Within LAK on r²SCAN geometries, a Zn atom (neighbours O at 1.95, 1.99 and 2.03 Å; H at 1.65 Å; nearest metal Ga at 2.74 Å; 1.65 Å from the defect) at an O vacancy holding one H (charge -1; as H on metal; the missing O was bonded to 2 Ga and 1 Zn; nearest metals Ga at 1.4 Å, Ga at 1.4 Å, Zn at 1.9 Å, Ga at 3.8 Å and In at 3.8 Å) in amorphous InGaZnO4 of low density (5.24 g/cm³) (remark: such values missed their lab check; a learned potential made the glass; metals trap two of the electrons, and in HSE06 such forms are almost never as stable as charge +1) is found to have a quadrupole coupling C_Q of ⁶⁷Zn of 16.1 MHz and a field-gradient asymmetry η of 0.83.
A Zn atom (bonded to 3 O and 1 H; to 4 O without the defect; 1.78 Å from the defect) at an O vacancy holding one H (charge +1; as H on metal; the missing O was bonded to 1 In, 1 Ga and 2 Zn; nearest metals Ga at 1.9 Å, Zn at 2.0 Å, Zn at 2.4 Å, In at 2.8 Å and Zn at 3.6 Å) in amorphous In-Ga-Zn oxide (In:Ga:Zn = 1:3:6) was studied in r2SCAN (remark: such values missed their lab check; a learned potential made the glass), where its quadrupole coupling C_Q of ⁶⁷Zn equals -24.1 MHz and its field-gradient asymmetry η equals 0.45.